DFT results

At the MACE-MPA-0 (machine-learned potential) level, a neutral Si vacancy (site 2 of 2) in HfSi3O8 in C2 (24-atom cell, from the pure elements) shows a formation energy E_f of 13.08 eV. At the PBEsol level, intermetallic Ta2WRu in P4/mmm, no. 123 shows an a-axis lattice constant of 3.173 Å and a c lattice constant of 6.357 Å. According to PBE, the (010) face of Pd3P (palladium phosphide) in Pnma, no. 62 (t_film = 11.1 Å) has a density of states within about 0.2 eV of the Fermi energy of 0.353 states/eV per atom. According to LAK, a neutral As-on-Sb antisite defect (As_{Sb}) in Al3As2Sb in P3m1, no. 156 (relative to the pure elements, supercell of 54 atoms) (remark: doubtful: it includes the strain energy of another functional's geometry) has a formation energy E_f of -1.08 eV. At the PBE level, a neutral interstitial N atom (N_{i}) in PdPtTe2 (palladium platinum telluride) in P-3m1, no. 164 (relative to the pure elements, supercell of 36 atoms) (remark: doubtful: it includes the strain energy of another functional's geometry) shows a formation energy E_f of 3.27 eV. According to PBE+D3(BJ), the (110) face of KHS in P21/m, no. 11 (t_film = 9.5 Å) has a valence band maximum below the vacuum level of 4.60 eV. According to AM05, Au replacing Pd (Au_{Pd}) (8-fold site) in intermetallic CaPd5 in P6/mmm, no. 191 (1-in-30 replacement) (remark: doubtful: it includes the strain energy of another functional's geometry) has a ΔE_sub of -0.22 eV. At the PBE level, a neutral Ag vacancy (V_{Ag}) (next to 10 Ag and 2 Zn) in intermetallic ZnAg3 in Cmmm, no. 65 (supercell of 32 atoms) shows an average outward relaxation of the first-neighbor shell around the defect of -0.043 Å and a maximum host-atom displacement of 0.057 Å.